According to ωB97M-V/SMD//B3LYP-D4, the Si-N bond-breaking reaction in wet etching of silicon nitride by aqueous H3PO4 plus H3O⁺ (cluster model Si(NH2)2(OH)-NH2) (1 M pre-complexed etchant, +3 explicit H2O, associative route) (remark: this method missed its lab check; the change with temperature is unreliable; ωB97M-V's Si-N barriers are far below those from measured etch rates) has a Gibbs energy barrier at 80 °C (largest rise from the reactants or any minimum reached first) of 38.6 kJ/mol, a log10 of the Eyring rate per bond in s⁻¹ (80 °C, 1 mol/L of preassociated etchant) of 7.2, a Gibbs energy barrier at 160 °C (largest rise from the reactants or any minimum reached first) of 36.7 kJ/mol and a log10 of the Eyring rate per bond in s⁻¹ (160 °C, 1 mol/L of preassociated etchant) of 8.5. At the ωB97M-V/SMD//B3LYP-D4 level, the cleavage of the Hf–O bond by aqueous HF2⁻ in the Hf(OH)3-OHf(OH)3 cluster model of HfO2 (6 extra explicit H2O, [etchant] = 1 M, incoming ligand coordinates to the metal first) (remark: this method missed its lab check; the change with temperature is unreliable; the metal has fewer neighbors than in many solids, so may react far more easily than its film; the metal may hold too few waters; ωB97M-V's barriers on metals are below measured ones; forms with a further bridge, which can be much lower, were left out) shows a Gibbs energy barrier at 80 °C (largest rise from the reactants or any minimum reached first) of 56.1 kJ/mol and a log10 of the Eyring rate per bond in s⁻¹ (80 °C, 1 mol/L of etchant) of 4.6.